{"compound": "single Ag atom on freestanding 1T-HfS₂ monolayer with two S vacancies at nearest sites on opposite faces", "system": "transition-state structure for through-plane migration across the sheet", "method": "r2SCAN+rVV10", "remark": "the spin state depends on the k-mesh", "Hirshfeld atomic spin moment, Ag [μ_B]": 0.01, "net spin magnetization [μ_B]": 1}
{"compound": "single Ag atom on freestanding pristine monolayer 1T-HfSe₂", "system": "in its adsorbed configuration", "method": "r2SCAN+rVV10", "remark": "the spin state depends on the k-mesh", "Hirshfeld atomic spin moment, Ag [μ_B]": 0.01, "net spin magnetization [μ_B]": 1}
{"compound": "lone silver adatom on suspended monolayer graphene with a subnanometre pore of one missing C6 ring, its 6 rim atoms replaced by oxygen", "system": "transition-state structure for through-plane migration across the sheet", "method": "r2SCAN+rVV10", "remark": "the spin state depends on the k-mesh", "Hirshfeld atomic spin moment, Ag [μ_B]": 0.40, "net spin magnetization [μ_B]": 0.72}